First-principles data

InTe (space group P63/mmc), sheet, 3 layers by DFT-LDA → electron affinity 4.2 eV
PbGeBr2I2 (space group P2/m), sheet, 2 layers by DFT-LDA → electron affinity 4.4 eV
ZrSSe (space group #156), 2D form, 1 layer by rSCAN (remark: doubtful) → electron affinity 5.2 eV
BiSbTe3 (space group #11), 2D form, 2 layers by r2SCAN meta-GGA → electron affinity 4.3 eV
CdMnPI (11-20) (space group #156), 3.9 Å film by DFT (PBE) → electron affinity 4.1 eV
GaIn2As3 (010) (space group #9), 12.6 Å film by r2SCAN meta-GGA → electron affinity 4.1 eV
Zn2SSe (10-10) (space group #186), 10.3 Å film by DFT (PBE) → electron affinity 4.2 eV
ZrHf2S6 (space group #12), 2D form, 1 layer by PBE+rVV10L → electron affinity 5.2 eV
molybdenum disulphide, 2D form by DFT (PBEsol) → electron affinity 4.2 eV
NaAgO2 (space group C2/m), (100) surface, 5.6 Å film by DFT (PBEsol) → electron affinity 4.8 eV
magnesium oxide (001) (space group #225), 8.5 Å film by r2SCAN meta-GGA → electron affinity 1.3 eV [observed: MgO (rocksalt, Fm-3m): electron affinity = 0.85 eV (300 K)]
Zn3Cd2S5 (11-20) (space group #160), 4.0 Å film by DFT (PBE) → electron affinity 3.6 eV